DFT results

Calculations on layered hexagonal (held flat) GaN with Er on 8.33% of the cation sites (stress-free, one quasi-random Ga44Er4N48 cell) with r2SCAN+rVV10 (remark: not checked against measurements) yield a ΔE relative to wurtzite of 417.0 meV per formula unit.

Calculations on *Si3H8 → *SiH3SiH2SiH2 + *H on Mo3Si(110) (Si-terminated) with optB88-vdW//rev-vdW-DF2 (remark: not checked against measurements; an adsorbate has partly split) yield an energy of reaction with all species adsorbed separately of 0.04 eV.

With PBE0-D3(BJ)//ωB97X-D3(BJ), we obtain for dissociative ionization of gaseous As(OH) by electron impact yielding As⁺ + OH + 2 e⁻ (remark: not checked against measurements; an atom's spin-orbit lowering may be too small) a thermochemical threshold at 0 K of 13.02 eV.

Calculations on oxygen-site sulfur in α-Al2O3 (charge 0, atom: O with 4 Al at 1.80 to 2.04 Å, 3.8 Å from the defect) with r2SCAN ΔSCF (remark: such values missed their lab check) yield an O 1s BE shift vs. pristine crystal of 0.34 eV, an O 1s initial-state CLS vs. defect-free bulk of 0.27 eV and a final-state relaxation contribution to the O 1s BE shift from the perfect-lattice value of 0.07 eV.